Simulation summary

crystal	space group	case	method	calculated energy gap [eV]
VPd7	I4/mmm	(100) surface, 5.8 Å film	r²SCAN	0.00
Sr3AgIn	Cmcm	-	GAM	0.00
Ag3Au4In2	C2/m	(100) surface plane, 8.8 Å thick layer	HSE	0.00
RaCd2Sb2	P-3m1	(10-11) surface, 11.1 Å film	HISS+SOC	1.06
La2MgY	I-4m2	(100) surface plane, 4.9 Å thick layer	HISS	0.00
Mo8Ta	I4/mmm	(110) surface plane, 20.0 Å thick layer	HSE	0.00
Al2Ni2Sc	P4/nmm	-	vdW-DF-cx	0.00
Nb6Ti2Zr	C2/m	-	HSE12s	0.00
CuFe2Ni2Ru	C2	-	HSE	0.00
LaPSe	Pnma	(110) surface, 10.3 Å film	HSE	1.09
HgMgO2	C2/c	(001) surface plane, 10.7 Å thick layer	rSCAN	2.60
PdTa3	Cmmm	(100) surface plane, 8.6 Å thick layer	LDA	0.00
Co3Fe6MnNi6	I4mm	-	HSE	0.00
Mg4PdZn2	R-3m	-	BEEF-vdW	0.00
Pt2TiZn2	C2/m	-	LDA	0.00
AlInS2	C2	(100) surface plane, 15.0 Å thick layer	HSE	1.72